First-principles data

With r2SCAN+SOC, we obtain for CaScSe2 (#129) a DOS near E_F (about ±0.4 eV) of 0.393 states/eV per atom.
Calculations on the Ti_Ca defect in CaPd6Bi (#123) (substitution level 1/4) with PBEsol yield a DOS near E_F (about ±0.4 eV) of 0.497 states/eV per atom.
Calculations on HfSnS2Te2 (#156) with r2SCAN+D3(BJ) yield a DOS near E_F (about ±0.4 eV) of 0.250 states/eV per atom.
With rVV10, we obtain for MnVSe3 (#6) a DOS near E_F (about ±0.4 eV) of 0.659 states/eV per atom and a largest on-site spin moment of 3.038 μB.